Calculated properties

formula	symmetry	method	remark	mean electron effective mass [electron masses]
ZnSiN2	I-42d	DFT (r2SCAN)	-	0.35
RbLi2PSeS3	Cm	DFT (r2SCAN)	-	0.65
MgBaSrPAs	Cmc21	AK13	-	0.59
Pb7S2Se3Te2	R3m	r2SCAN+rVV10	-	0.44
TlK2RbI4	P2/m	AK13	doubtful	1.40
Ti2Sn2TeS3Se4	P1	TASK	-	0.65
Ga3PAsSb	C222	hybrid DFT (HSE06)	-	0.08
BaNaP	P4/nmm	DFT-PBEsol	-	0.27
NaAl2BiO6	R3	WC	-	0.35
SnCdSSe	R-3m	DFT (r2SCAN)	-	0.20
Mg3BN3	P4/mmm	DFT (LDA)	doubtful: the gap is so narrow that the bands may be inverted	0.27
HfMg4SiO8	F-43m	DFT-PBEsol	-	0.38
K2HgBr2Cl2	C2/m	DFT (LDA)	-	0.34
SnSiO4	P2221	DFT-PBEsol	-	0.66
Ac4N2SeO2	C2/m	AM05	-	0.43
ZnBeTe2	Pmn21	AM05	-	0.39
AgInP2Se5S	P1	BEEF-vdW	-	0.24
Mg3Cd2ZnO6	Amm2	rVV10	-	0.24
ZnMg4S5	I-4m2	hybrid DFT (HSE06)	-	0.25
ZrNaRbF6	P312	DFT (r2SCAN)	doubtful	3.44
Zn2Sr2OSe2F2	I4/mmm	DFT (LDA)	-	0.34
KAsTe2	R3m	DFT (r2SCAN)	-	0.14
Cd3Zn2SSe4	Imm2	vdW-DF2	doubtful: the gap is so narrow that the bands may be inverted	0.04
InScK2Cl6	R-3	DFT (LDA)	doubtful	1.40